Computed values

Within PBEsol, a neutral platinum monovacancy (site 3 of 4) in Zr₂FePt₉ [P4/mmm, tetragonal] (24-atom simulation cell) (remark: not the ground state) is found to have an average outward relaxation of the first-neighbor shell around the defect of -0.019 Å and a displacement d_max of the most displaced host atom of 0.036 Å. Within r2SCAN, Sc₆P₂As₃Sb [C2/m, monoclinic] is found to have a DOS within ~0.4 eV of E_F of 0.133 states/eV per atom. Within HSE12, an atomically thin sheet of InSnTe is found to have an electron affinity (EA) of 4.21 eV. Within MACE-MPA-0 (machine-learned potential), a selenium-on-nitrogen substitution in Nb₅C₄N [R-3m, rhombohedral] (1/4 substitution) is found to have a substitution energy E_sub of 3.05 eV. Within PET-OMat-S+D3(BJ) (machine-learned potential), Bi substituting for S (next to 3 Ga) in Ga7AlSe6S2 [P3m1] (1 in 6) is found to have a substitution energy E_sub of 2.36 eV. Within r2SCAN, a (101)-oriented surface of BaBe₂N₂ [I4/mcm, tetragonal] (9.3 Å thick film) is found to have a surface energy γ of 0.99 J m-2. Within HSE06+D3(BJ), an arsenic-on-sulfur substitution (site 3 of 4) in Hf₃PtS₈ [C2/m, monoclinic] (1/24 substitution) (remark: doubtful: it includes the strain energy of another functional's geometry) is found to have a substitution energy E_sub of 2.49 eV. Hf₂TiSnS₈ [C2/m, monoclinic] was studied in MACE-MPA-0+D3(BJ) (machine-learned potential) (remark: without LO-TO splitting), where its highest optical phonon frequency at Γ equals 345 cm⁻¹.